formula  space group  system  method  remark  ΔE_sub [eV]
Zr₂Ta₂AlC₃  No. 156  C-site B (BC) (site 4 of 6), 1-in-24 replacement  optPBE-vdW  -  0.61
Fe₂AgS₃  No. 64  Ag-site Zn (ZnAg), 1-in-4 replacement  DFT-r2SCAN  -  -0.70
pyrite-type Ir₃Te₈  No. 148  Te-site I (ITe) (4-fold site), 1-in-32 replacement  DFT-r2SCAN  -  0.85
K₂LiAlH₆  No. 225  K-site Na (NaK), 1-in-8 replacement  DFT-PBEsol  -  0.42
In₄N₂PAs  No. 111  P-site Si (SiP), 1-in-4 replacement  SCAN+rVV10  doubtful: it includes the strain energy of another functional's geometry  1.86
InAlP₂  No. 8  P-site Se (SeP) (site 1 of 6), 1-in-18 replacement  DFT-PBEsol  doubtful  0.32
MnFe₂Ge₃  No. 65  Ge-site Al (AlGe) (site 2 of 2), 1-in-18 replacement  DFT-PBEsol  -  -0.23
MgSn₅Te₆  No. 12  Sn-site Bi (BiSn) (site 2 of 3), 1-in-15 replacement  DFT-PBEsol  doubtful  0.65
Y₄Sc₃InN₈  No. 44  Y-site Hf (HfY) (site 4 of 4), 1-in-8 replacement  DFT-r2SCAN  doubtful  -0.45
MgNi₄Ga₃  No. 166  Ga-site In (InGa) (8-fold site), 1-in-12 replacement  DFT-PBEsol  -  0.90
211 MAX phase Ti₂AlC  -  C-site S (SC), 1-in-8 replacement  MACE-MPA-0 (machine-learned potential)  -  0.67
Ca₃Zn₂As₄  No. 12  Zn-site Ga (GaZn), 1-in-8 replacement  PET-OMat-S (machine-learned potential)  -  0.22
KZn₂BO₃Br₂  No. 155  O-site As (AsO), 1-in-12 replacement  r²SCAN+D3(BJ)  doubtful: it includes the strain energy of another functional's geometry  5.92
YPd₈Ga₄  No. 12  Ga-site Hg (HgGa), 1-in-8 replacement  r²SCAN+rVV10  doubtful: it includes the strain energy of another functional's geometry  1.45
MgSn₄Se₅  No. 12  Sn-site Bi (BiSn) (site 2 of 2), 1-in-12 replacement  optB88-vdW  doubtful: it includes the strain energy of another functional's geometry  0.72
Ti₂Rh  No. 139  Ti-site Mn (MnTi), 1-in-18 replacement  DFT-HSE06  -  0.90